When YSc2Hf3N6 [C2/m] is calculated with GGA-PBEsol, the density of states within about 0.4 eV of the Fermi level is 0.210 states/eV per atom.
When silver replacing aluminum (Ag_Al) (site 3 of 4) in NbMoCoAl9 [P312] (1 of 27 replaced) is calculated with HSE, the density of states within about 0.4 eV of the Fermi level is 0.453 states/eV per atom.
We ran SCAN on Pt substituting for Pd (site 2 of 2) in Fe3Pd2 [P4/mmm] (25% Pt) and found that its density of states within about 0.4 eV of the Fermi level is 0.635 states/eV per atom, its spin polarisation near the Fermi level is -61.15 %, its net spin moment of the cell is 19.54 μB and its largest spin moment on one atom is 3.260 μB.
When oxygen replacing carbon (O_C) (site 2 of 2) in Zr8C3N2 [C2/m] (1 of 6 replaced) is calculated with GGA-PBEsol, the density of states within about 0.4 eV of the Fermi level is 0.434 states/eV per atom.
When Ca2BiAs [P4/mmm] is calculated with SCAN+rVV10, the density of states within about 0.4 eV of the Fermi level is 0.412 states/eV per atom.
When CaFe2SiP [I4mm] is calculated with LDA, the density of states within about 0.4 eV of the Fermi level is 0.766 states/eV per atom.
We ran r²SCAN on La2Ru2SnSi [P4mm] and found that its density of states within about 0.4 eV of the Fermi level is 0.686 states/eV per atom, its shear modulus (Hill average) is 34.54 GPa, its Young's modulus (Hill average) is 89.21 GPa, its elastic constant C11 is 154.7 GPa, its elastic constant C12 is 67.53 GPa and its elastic constant C13 is 37.95 GPa.
We ran HSE on Ca2Pd3Sb [P63/mmc] and found that its density of states within about 0.4 eV of the Fermi level is 0.417 states/eV per atom.
When Ge substituting for Mn in MnAl [Pm-3m] (1 in 16) is calculated with LDA, the density of states within about 0.4 eV of the Fermi level is 1.024 states/eV per atom, the spin polarisation near the Fermi level is -65.86 %, the net spin moment of the cell is 25.42 μB and the largest spin moment on one atom is 2.134 μB.
We ran optB88-vdW on lead replacing gallium (Pb_Ga) in LaPd4Ga [Cmmm] (1 of 6 replaced) and found that its density of states within about 0.4 eV of the Fermi level is 0.377 states/eV per atom.
When HfIr4Al3 [P4/mmm] is calculated with rev-vdW-DF2, the density of states within about 0.4 eV of the Fermi level is 0.274 states/eV per atom.
When PdNi2RhO6 [R3] is calculated with r²SCAN, the density of states within about 0.4 eV of the Fermi level is 0.324 states/eV per atom, the spin polarisation near the Fermi level is 84.84 % and the largest spin moment on one atom is 1.461 μB.
When bismuth replacing gallium (Bi_Ga) in hexagonal gallium telluride (1 of 16 replaced) is calculated with rev-vdW-DF2, the density of states within about 0.4 eV of the Fermi level is 0.065 states/eV per atom.
When nickel replacing cobalt (Ni_Co) (site 2 of 2) in Hf3Zr3Co4Si6 [Amm2] (1 of 12 replaced) is calculated with GGA-PBEsol, the density of states within about 0.4 eV of the Fermi level is 0.740 states/eV per atom.
We ran r²SCAN+SOC on a neutral lanthanum self-interstitial (La_i) in La3Pt2Cu2Ge4 [Immm] (33-atom supercell) and found that its density of states within about 0.4 eV of the Fermi level is 0.494 states/eV per atom.
We ran HSE on a neutral Al vacancy (4-fold site) in LaAl4 [I4/mmm] (25-atom cell) and found that its density of states within about 0.4 eV of the Fermi level is 0.390 states/eV per atom.
When Hf4AlC2Se [P-6m2] is calculated with SCAN, the density of states within about 0.4 eV of the Fermi level is 0.229 states/eV per atom.
We ran HSE on Pb substituting for Ca in CaYSe2 [P4/mmm] (1 in 8) and found that its density of states within about 0.4 eV of the Fermi level is 0.266 states/eV per atom.
When hafnium replacing strontium (Hf_Sr) in SrAgCu2Sb2 [P-3m1] (1 of 4 replaced) is calculated with vdW-DF-cx, the density of states within about 0.4 eV of the Fermi level is 0.295 states/eV per atom.
We ran r²SCAN on a neutral Pd vacancy (next to 2 Nb, 8 Pd and 2 Sn) in NbPd6Sn [P4/mmm] (32-atom cell) and found that its density of states within about 0.4 eV of the Fermi level is 0.529 states/eV per atom.
When a neutral magnesium monovacancy (V_Mg) in MgPd5Zn2 [I4/mmm] (32-atom supercell) is calculated with r²SCAN, the density of states within about 0.4 eV of the Fermi level is 0.405 states/eV per atom.
We ran HSE on a neutral Bi vacancy in InAu2Bi [Pm] (24-atom cell) and found that its density of states within about 0.4 eV of the Fermi level is 0.346 states/eV per atom.
When neutral oxygen at an interstitial site (O_i) in ordered ScTe0.25Se0.75 [Pmmm] (32-atom supercell) is calculated with r²SCAN (remark: doubtful: the average over energy may be far from the value at the Fermi level itself, and can even change the other way), the density of states within about 0.4 eV of the Fermi level is 0.586 states/eV per atom.
When Li substituting for Ru in Ru2Al3 [I4/mmm] (10% Li) is calculated with r²SCAN, the density of states within about 0.4 eV of the Fermi level is 0.288 states/eV per atom.